| Compound | Symmetry | Case | Theory | Remark | Result |
|---|---|---|---|---|---|
| AgCdGaTe3 | Cm | Pb substituting for Ag, 1 in 6 | PBEsol | - | calculated HOMO-LUMO gap 0.000 eV |
| Sn2Ge5Si9 | P1 | Mg substituting for Sn (next to 2 Ge and 2 Si), 1 in 4 | r2SCAN | - | calculated HOMO-LUMO gap 0.000 eV |
| monoclinic MgNiP2O7 | C2 | - | GAM | - | calculated HOMO-LUMO gap 0.910 eV |
| tetragonal AgIn3Sb2Te2 | P-4m2 | neutral vacancy on the antimony sublattice (V_{Sb}), 32-atom cell | HSE06 | - | calculated HOMO-LUMO gap 0.000 eV |
| trigonal Hf2SnS4Se2 | P-3m1 | substitutional tellurium on the selenium site (Te_{Se}), 1 in 8 | rVV10 | - | calculated HOMO-LUMO gap 0.019 eV |
| tetragonal AuAg5Te8 | I-4 | - | HISS+SOC | doubtful | calculated HOMO-LUMO gap 0.142 eV |
| trigonal HgZn5S4Se2 | P3m1 | substitutional phosphorus on the sulfur site (P_{S}) (site 1 of 4), 1 in 16 | HSE06 | - | calculated HOMO-LUMO gap 0.000 eV |
| monoclinic Sr6Sn2O | P2_1/c | - | PBEsol+D3 | - | calculated HOMO-LUMO gap 0.000 eV |
| orthorhombic Ga5AlP5Sb | Pmm2 | neutral gallium-on-phosphorus antisite defect (Ga_{P}) (site 2 of 5), 24-atom cell | HSE03 | - | calculated HOMO-LUMO gap 0.000 eV; largest local spin magnetic moment μ_spin 0.001 μB |
| Cu2CdSnTe4 | I-42m | Se substituting for Te, 1 in 16 | M06-HF | - | calculated HOMO-LUMO gap 5.491 eV |
| monoclinic SnGeSeTe | Pm | neutral vacancy on the germanium sublattice (V_{Ge}), 32-atom cell | LDA | - | calculated HOMO-LUMO gap 0.000 eV |
| triclinic Hg6SSe5 | P1 | substitutional bromine on the selenium site (Br_{Se}) (site 5 of 5), 1 in 10 | BEEF-vdW | - | calculated HOMO-LUMO gap 0.000 eV |
| Cs2MnCl4 | C2/m | neutral Mn interstitial, 28-atom cell | HSEsol | - | calculated HOMO-LUMO gap 0.992 eV; net spin magnetic moment per cell 3 μB; largest local spin magnetic moment μ_spin 4.516 μB |
| tetragonal InAl3P4 | P-4m2 | substitutional tin on the indium site (Sn_{In}), 1 in 4 | PBE0 | - | calculated HOMO-LUMO gap 0.000 eV |
| HfZrS2Te2 | - | substitutional bismuth on the tellurium site (Bi_{Te}) (next to 2 Hf and 1 Zr) in a sheet, 12.5% Bi | optB88-vdW | - | calculated HOMO-LUMO gap 0.000 eV |
| rutile SnO2 | - | substitutional arsenic on the oxygen site (As_{O}), 6.25% As | HSE06 | - | calculated HOMO-LUMO gap 0.912 eV; net spin magnetic moment per cell 1 μB; largest local spin magnetic moment μ_spin 0.454 μB |
| orthorhombic InCdBr3 | Pnma | substitutional tellurium on the bromine site (Te_{Br}) (2-fold site), 1 in 24 | revPBE0 | - | calculated HOMO-LUMO gap 1.923 eV; net spin magnetic moment per cell 1 μB; largest local spin magnetic moment μ_spin 0.309 μB |
| orthorhombic Ge4SeTe3 | Pmc2_1 | substitutional antimony on the germanium site (Sb_{Ge}) (next to 1 Se), 12.5% Sb | r2SCAN | - | calculated HOMO-LUMO gap 0.000 eV |
| Sr2Ag2SeTeF2 | P4mm | Y substituting for Sr (site 1 of 2), 1 in 8 | HSE06 | - | calculated HOMO-LUMO gap 0.000 eV |
| monoclinic Sn4Ge3Si9 | Pm | substitutional indium on the tin site (In_{Sn}) (next to 2 Si and 2 Sn), 1 in 8 | LDA | - | calculated HOMO-LUMO gap 0.000 eV |
| monoclinic Li2CrCl4 | C2/c | neutral vacancy on the lithium sublattice (V_{Li}) (6-fold site), 28-atom cell | DD-RSH-CAM | not the ground state | calculated HOMO-LUMO gap 4.414 eV; net spin magnetic moment per cell 15 μB; largest local spin magnetic moment μ_spin 3.671 μB |
| tetragonal AgInSe2 | - | substitutional sodium on the silver site (Na_{Ag}), 1 in 8 | PBEsol | - | calculated HOMO-LUMO gap 0.000 eV |
| PbCdSn2Te4 | P2/m | - | HSE06 | - | calculated HOMO-LUMO gap 0.000 eV |
| ZnO | - | substitutional zirconium on the zinc site (Zr_{Zn}), 1 in 18 | DD-r2SCANH | - | calculated HOMO-LUMO gap 0.000 eV |